Calculated properties

rev-vdW-DF2 gives the reaction CO2* → CO* + O* on Ru(10-11) (remark: this method missed its lab check) an activation energy (Ea) relative to the adsorbed reactant state of 0.24 eV and an energy of the activated complex relative to the reactant in the gas phase of -0.62 eV.
rev-vdW-DF2 gives CH₃O* → HCHO* + H* on Ru/Si-terminated RuSi(110) with the CsCl structure (remark: this method missed its lab check) an activation energy (Ea) relative to the adsorbed reactant state of 1.05 eV.
RPBE//rev-vdW-DF2 gives the reaction CH3O* → CH3* + O* on Si-terminated ZrSi2(021) (axes c < a < b) an activation energy (Ea) relative to the adsorbed reactant state of 1.59 eV.
RPBE//rev-vdW-DF2 predicts that the surface reaction SiHOC(CH₃)(CHC(CH₃)(O))(ads) → acac(ads) + SiH(ads) on PtSi(011) with Si termination (lattice parameters b < a < c) (acac: acetylacetonate) (remark: a much lower path may exist) has an activation energy (Ea) relative to the adsorbed reactant state of 1.41 eV.
rev-vdW-DF2 predicts that the reaction Co(EtCp)* → Co(cyclo[C(CHCH3)CHCHCHCH])* + H* on Co(0001) (remark: this method missed its lab check; the barrier may be too low, as DFT didn't follow the whole path) has an activation energy (Ea) relative to the adsorbed reactant state of 0.89 eV.
r²SCAN+rVV10//rev-vdW-DF2 gives H transfer from adsorbed cyclo[CH₂CH₂CHCHCH] to the Mo(321) surface to form adsorbed cyclopentadiene (remark: the same calculation in rev-vdW-DF2 missed its lab check) an activation energy (Ea) relative to the adsorbed reactant state of 0.35 eV.
optB88-vdW//rev-vdW-DF2 gives the elementary step Rh(CH₂CHCHCH₂)* + * → Rh* + CH₂CHCHCH₂* on Rh(111) (remark: the same calculation in rev-vdW-DF2 missed its lab check; the saddle has no imaginary mode on a rigid slab) an activation energy (Ea) relative to the adsorbed reactant state of 0.45 eV.
r²SCAN+rVV10//rev-vdW-DF2 gives the elementary step CHNH₂(ad) → NH₂(ad) + CH(ad) on TiSi(210) terminated by Si atoms (axis order b < c < a) (remark: the same calculation in rev-vdW-DF2 missed its lab check) an activation energy (Ea) relative to the adsorbed reactant state of 1.16 eV.